B2 ScIr (Pm-3m) by r2SCAN meta-GGA => phonon cutoff energy 44 meV
YPtAs (P6_3/mmc) by PBEsol + SOC => phonon cutoff energy 31 meV
Ca2Cu5Al5 (Pmmm) by r2SCAN meta-GGA => phonon cutoff energy 53 meV
Hf4BiAsP2 (P-6m2) by r2SCAN meta-GGA => phonon cutoff energy 49 meV
PdPt2Sn4 (R-3m) by PBEsol + SOC => phonon cutoff energy 25 meV
NiRu3Al4 (Pmmm) by r2SCAN meta-GGA => phonon cutoff energy 51 meV
TaW3 (P2/m) by PBEsol + SOC => phonon cutoff energy 28 meV
Li15Ge4 (I-43d) by r2SCAN meta-GGA => phonon cutoff energy 56 meV